Calculated properties

(0001) intermetallic Co$_{3}$PtNi$_{3}$ surface in P6$_{3}$/m, 6.1 Å thick layer by r2SCAN+rVV10 => electronic DOS in a window of about ±0.2 eV centered on the Fermi energy 1.064 states/eV per atom, degree of spin polarisation around E$_{F}$ -69.57 %, maximum site-projected spin moment 2.117 μ_B
Ta2Pt in I4/mmm, (110) surface, 9.9 Å film by r2SCAN => electronic DOS in a window of about ±0.2 eV centered on the Fermi energy 1.018 states/eV per atom
IrIn in C2/m by LDA => electronic DOS in a window of about ±0.2 eV centered on the Fermi energy 0.647 states/eV per atom
intermetallic SrRhZn in P4/nmm by HSE03 => electronic DOS in a window of about ±0.2 eV centered on the Fermi energy 0.368 states/eV per atom
(100) intermetallic AgCuAl surface in I4mm, 7.8 Å thick layer by LDA => electronic DOS in a window of about ±0.2 eV centered on the Fermi energy 0.300 states/eV per atom
AgCu in P4/nmm, (100) surface, 4.3 Å film by r2SCAN => electronic DOS in a window of about ±0.2 eV centered on the Fermi energy 0.250 states/eV per atom
intermetallic Pt$_{4}$Ni$_{5}$, film, in (100) orientation,, ≈8-Å-thick layer, film plane {110} in the underlying cubic frame, outermost Ni exchanged for Co by HSE06 (remark: doubtful: the cells may be in different spin or electronic states, so their differences needn't come from the stated change) => electronic DOS in a window of about ±0.2 eV centered on the Fermi energy 0.273 states/eV per atom, degree of spin polarisation around E$_{F}$ -9.91 %, maximum site-projected spin moment 2.337 μ_B
barium gold oxide (BaAuO$_{2}$) in R$\bar{3}$m by WC => electronic DOS in a window of about ±0.2 eV centered on the Fermi energy 1.445 states/eV per atom, mean Fermi speed 1.624 10⁵ m/s
intermetallic FeCo$_{5}$ in P4/mmm by r2SCAN => electronic DOS in a window of about ±0.2 eV centered on the Fermi energy 0.625 states/eV per atom, degree of spin polarisation around E$_{F}$ -60.70 %, maximum site-projected spin moment 2.892 μ_B
barium palladium germanide (BaPdGe$_{3}$) in I4mm by r2SCAN => electronic DOS in a window of about ±0.2 eV centered on the Fermi energy 0.366 states/eV per atom
(110) intermetallic La$_{2}$Rh$_{2}$Ga surface in Cmce, 5.1 Å thick layer by r2SCAN => electronic DOS in a window of about ±0.2 eV centered on the Fermi energy 0.825 states/eV per atom
CdSn4Se5, (001) film, about 15 Å thick ({100} on the underlying cubic axes), with S for the outermost Se by r2SCAN => electronic DOS in a window of about ±0.2 eV centered on the Fermi energy 0.123 states/eV per atom
Rh3Ga2Al2 in R-3m, (0001) surface, 20.2 Å film by HSE06 => electronic DOS in a window of about ±0.2 eV centered on the Fermi energy 0.390 states/eV per atom
RhNiZn2 in Fm-3m, (110) surface, 8.2 Å film by HSE06 => electronic DOS in a window of about ±0.2 eV centered on the Fermi energy 0.170 states/eV per atom
In5As3Sb2 in C2/m by r2SCAN => electronic DOS in a window of about ±0.2 eV centered on the Fermi energy 0.522 states/eV per atom
strontium ruthenium germanide (SrRuGe$_{3}$) in P6$_{3}$/mmc by r2SCAN+rVV10 (remark: doubtful) => electronic DOS in a window of about ±0.2 eV centered on the Fermi energy 0.318 states/eV per atom
intermetallic AuIn$_{3}$, film, in (100) orientation,, thickness ≈ 10 Å, Ag substituted for the outermost In by r2SCAN (remark: doubtful: the cells may differ in a second way, such as a distortion that only some of them made, so their differences needn't come from the stated change) => electronic DOS in a window of about ±0.2 eV centered on the Fermi energy 0.465 states/eV per atom
intermetallic Fe$_{4}$Al$_{3}$, film, in (001) orientation,, ≈10-Å-thick layer, film plane {100} in the underlying cubic frame, outermost Al exchanged for Si by WC => electronic DOS in a window of about ±0.2 eV centered on the Fermi energy 0.581 states/eV per atom, degree of spin polarisation around E$_{F}$ -22.46 %, maximum site-projected spin moment 2.061 μ_B
intermetallic Pd$_{2}$Au$_{2}$Cu in C2/m by HISS => electronic DOS in a window of about ±0.2 eV centered on the Fermi energy 0.203 states/eV per atom
strontium manganese palladium arsenide (SrMnPdAs$_{2}$) in I$\bar{4}$m2, (100) surface plane, 8.3 Å thick layer by PBEsol => electronic DOS in a window of about ±0.2 eV centered on the Fermi energy 0.589 states/eV per atom, degree of spin polarisation around E$_{F}$ -4.17 %, maximum site-projected spin moment 2.666 μ_B
manganese palladium telluride (MnPdTe$_{2}$) in R3m, 2D form, 2L by HSE06 => electronic DOS in a window of about ±0.2 eV centered on the Fermi energy 0.347 states/eV per atom, degree of spin polarisation around E$_{F}$ 22.09 %, maximum site-projected spin moment 4.354 μ_B
intermetallic V$_{3}$Rh$_{2}$Pt in P4/mmm by optB88-vdW => electronic DOS in a window of about ±0.2 eV centered on the Fermi energy 1.040 states/eV per atom
Ba8CuGa2 in C2/m, (001) surface, 15.0 Å film by HSE06 => electronic DOS in a window of about ±0.2 eV centered on the Fermi energy 0.860 states/eV per atom
YGa3Al2 in P-3m1, (11-20) surface, 11.3 Å film by vdW-DF-C09 => electronic DOS in a window of about ±0.2 eV centered on the Fermi energy 0.527 states/eV per atom